Calculated properties

At the r²SCAN molecular dynamics level, the recoil ejection of OH from the surface of bare amorphous HfO<sub>2</sub> plus 0.8 HBr/nm² (kick along the outward normal to the group OH as a whole, which has 2 O-Hf bonds to the surface and whose O lies 1.17 Å below the highest atom, 1.19 nm² cell at 0 K, one trajectory after a recoil of 8.44 eV) (remark: a learned potential made the glass) shows an atomic-sphere magnetic moment of the OH group at t = 5.62 fs of 0.00 μB, an atomic-sphere magnetic moment of the OH group at t = 11.84 fs of 0.00 μB, an atomic-sphere magnetic moment of the OH group at t = 17.74 fs of 0.00 μB, an atomic-sphere magnetic moment of the OH group at t = 25.74 fs of 0.00 μB, an atomic-sphere magnetic moment of the OH group at t = 36.02 fs of 0.00 μB and an atomic-sphere magnetic moment of the OH group at t = 47.8 fs of 0.42 μB.